DFT-r2SCAN run on Zn₂RhCu [P4mm] finished: density of states within about 0.2 eV of the Fermi energy = 0.390 states/eV per atom, mean Fermi velocity ⟨v_F⟩ = 5.733 10⁵ m/s, direction-averaged Drude plasma frequency = 5.666 eV, Drude plasma frequency for light polarized in the basal plane = 5.660 eV, intraband plasma energy for polarisation parallel to the c axis = 5.679 eV, direction-averaged ρλ = 10.81 10⁻¹⁶ Ω m²
DFT (LDA) run on Cs₂MoBr₆ [Fm-3m] finished: density of states within about 0.2 eV of the Fermi energy = 0.699 states/eV per atom, spin polarization near E_F = 100 %, largest local magnetic moment (spin contribution) = 1.549 μB
DFT-PBEsol run on WSi₂C₃ [Imm2] finished: density of states within about 0.2 eV of the Fermi energy = 0.484 states/eV per atom
OFR2 run on LaPtAs [I4₁md], ε_biax = +3% in the (110) plane finished: density of states within about 0.2 eV of the Fermi energy = 0.459 states/eV per atom, E(ε) − E(0) = 20.85 meV/atom, average of the two in-plane principal stresses (tension taken as positive) = 4.769 GPa
DFT-HSE06 run on VW [Fd-3m], ε_biax = +0.75% in the (111) plane finished: density of states within about 0.2 eV of the Fermi energy = 0.718 states/eV per atom, mean Fermi velocity ⟨v_F⟩ = 6.263 10⁵ m/s, E(ε) − E(0) = -1.218 meV/atom, average of the two in-plane principal stresses (tension taken as positive) = -0.423 GPa
DFT (LDA) run on NbRh₃In₂ [P4/mmm] finished: density of states within about 0.2 eV of the Fermi energy = 0.563 states/eV per atom
SCAN run on V2W3C2N3 [P-6m2] finished: density of states within about 0.2 eV of the Fermi energy = 0.233 states/eV per atom
HSEsol run on Nb₂Pt [P4/nmm] finished: density of states within about 0.2 eV of the Fermi energy = 0.615 states/eV per atom